[optB88-vdW] YNbCS (space group R3m), on the lattice of ScNbCS: DOS within ~0.2 eV of EF = 0.273 states/eV per atom, avg. Fermi velocity vF = 3.759 10⁵ m/s
[r2SCAN meta-GGA] Ag2Cu3 (space group R-3m), +2.25% shear strain between [1-100] and [0001]: DOS within ~0.2 eV of EF = 0.272 states/eV per atom, elastic strain energy = 0.767 meV atom⁻¹, σ_shear = 0.701 GPa